Simulation summary

| Compound | Symmetry | System | Functional | Remark | Result |
|---|---|---|---|---|---|
| Mg2AgInSe4 | I-42m | Au substituting for Mg, 10% Au | DD-r²SCANH | - | computed widest gap near the Fermi level 1.252 eV; computed gap between filled and empty levels 1.017 eV; net spin moment of the cell 1 μB; largest spin moment on one atom 0.254 μB |
| tetragonal LaRu2Ga2B | P4/mmm, tetragonal | - | HSE06 | - | density of states within about 0.4 eV of the Fermi level 0.245 states/eV per atom |
| Mo6BiSe8 | R-3 | S substituting for Se (4-fold site), 1 in 16 | r2SCAN | doubtful: the cells may differ in a second way, such as a distortion that only some of them made, so their differences needn't come from the stated change | density of states within about 0.4 eV of the Fermi level 0.363 states/eV per atom |
| orthorhombic Sc6Zn5Sn | Cmmm, orthorhombic | (010) facet, 21.3 Å thick layer | r²SCAN+rVV10 | - | surface energy 1.68 J/m2 |
| tetragonal Ba2SrMnSO5 | I4mm, tetragonal | - | r2SCAN | - | net moment 0.10 μB/atom |
| Ta3Mo3S5NSe6 | - | sheet, far pair | r²SCAN+SOC | - | density of states within about 0.4 eV of the Fermi level 0.455 states/eV per atom |
| CdSnSb2 | - | (110)-oriented film, approximately 14 Å thick, with Bi on the outermost Sb sites | HSEsol | - | electron affinity 4.15 eV |
| tetragonal SnAs | I4mm, tetragonal | (100) facet, 5.9 Å thick layer | PET-OMat-S (machine-learned potential) | - | surface energy 0.49 J/m2 |
| AgSbTe2 | P-3m1 | - | HSE12s | - | density of states within about 0.4 eV of the Fermi level 0.433 states/eV per atom |
| hexagonal TaW2MoSe8 | P-6m2, hexagonal | neutral Mo antisite on the W site, 36-atom simulation cell | r2SCAN | - | density of states within about 0.4 eV of the Fermi level 0.206 states/eV per atom |
| tetragonal TiMnSb | P4/nmm, tetragonal | (100) facet, 8.1 Å thick layer | PBEsol | - | density of states within about 0.2 eV of the Fermi level 0.857 states/eV per atom; spin polarisation near the Fermi level -16.81 %; largest spin moment on one atom 1.612 μB |
| Bi4Se2S | C2/m | - | r²SCAN+D3(BJ) | - | volume 29.9 Å³/atom |
| Ca2Pd3 | - | (110)-oriented film, approximately 9 Å thick, with La on the outermost Ca sites | optB88-vdW | - | density of states within about 0.2 eV of the Fermi level 0.412 states/eV per atom |
| monoclinic Zn2ZrF8 | C2/m, monoclinic | - | HSE06 | - | computed band gap 7.02 eV |
| rhombohedral Ag3NO3Se | R3c, rhombohedral | Ge substituting for Se, sublattice concentration 1/4 | r2SCAN | doubtful | net spin moment of the cell 2 μB; largest spin moment on one atom 0.500 μB |
| trigonal Ca2LaSe3 | P-3m1, trigonal | neutral La antisite on the Ca site, 24-atom simulation cell | r2SCAN | - | mean outward shift of the defect site's first shell of neighbours 0.049 Å; largest shift of a host atom 0.088 Å |
| trigonal CoAl3 | P-3m1, trigonal | - | rMS-RPBEl | - | density of states within about 0.4 eV of the Fermi level 0.502 states/eV per atom; spin polarisation near the Fermi level -23.00 %; largest spin moment on one atom 0.853 μB |
| trigonal SrCuTeO6 | P312, trigonal | neutral vacant O site, 27-atom simulation cell | r²SCAN+D3(BJ)-ATM | - | density of states within about 0.4 eV of the Fermi level 0.156 states/eV per atom; spin polarisation near the Fermi level 50.63 %; net spin moment of the cell 3 μB; largest spin moment on one atom 1.012 μB |
| La2C2O | - | (010)-oriented film, thickness ≈ 9 Å, indices referred to the ordered cell | TM | - | work function 2.14 eV |
| orthorhombic CuGe2As3 | Imm2, orthorhombic | (010) facet, 11.8 Å thick layer | HSE06 | - | density of states within about 0.2 eV of the Fermi level 0.131 states/eV per atom |
| tetragonal Mn2Fe3Pt2Ni3 | P4mm, tetragonal | - | r2SCAN | not the ground state | density of states within about 0.2 eV of the Fermi level 0.735 states/eV per atom; spin polarisation near the Fermi level -58.01 %; largest spin moment on one atom 4.071 μB |
| cubic NbFe2In | Fm-3m, cubic | (110) facet, 4.3 Å thick layer | LDA | - | computed band gap 0.00 eV |
| orthorhombic ZrSnSe4 | Pmn21, orthorhombic | 2D slab, 1 ML | optB88-vdW | - | density of states within about 0.2 eV of the Fermi level 0.251 states/eV per atom |
| tetragonal MgCdZn2O4 | I-4, tetragonal | Ga substituting for Cd, sublattice concentration 1/5 | PBEsol | - | computed widest gap near the Fermi level 0.828 eV; computed gap between filled and empty levels 0.000 eV |
| Ca3Ni7Ge2 | R-3m | - | HSE06 | - | energy of formation -0.28 eV/atom |
| monoclinic NbTi5C6 | C2/m, monoclinic | (010) facet, 13.8 Å thick layer | PET-OMat-S (machine-learned potential) | - | surface energy 3.31 J/m2 |
| rhombohedral BaCoF6 | R-3m, rhombohedral | (11-20) facet, 7.3 Å thick layer | r2SCAN | - | largest spin moment on one atom 3.445 μB |
| tetragonal MgSc2Co | P4/mmm, tetragonal | (110) facet, 4.4 Å thick layer | HISS | doubtful: it includes the strain energy of another functional's geometry | surface energy 1.39 J/m2 |
| NbRu3 | - | (0001)-oriented film, approximately 9 Å thick, with Pt on the outermost Ru sites | LDA (VWN) | doubtful | density of states within about 0.2 eV of the Fermi level 0.722 states/eV per atom |
| rhombohedral KBr3 | R-3m, rhombohedral | Cl substituting for Br (2-fold site), sublattice concentration 1/24 | PBEsol | - | substitution energy 0.22 eV |
| orthorhombic BaCa2Au2 | Cmc21, orthorhombic | (110) facet, 8.3 Å thick layer | r²SCAN+SOC | doubtful: it includes the strain energy of another functional's geometry | surface energy 0.67 J/m2 |
| cubic VIrCoGa | F-43m, cubic | neutral vacant Ga site, 32-atom simulation cell | PBEsol | - | density of states within about 0.4 eV of the Fermi level 0.710 states/eV per atom; spin polarisation near the Fermi level 55.93 %; net spin moment of the cell 12.97 μB; largest spin moment on one atom 1.204 μB |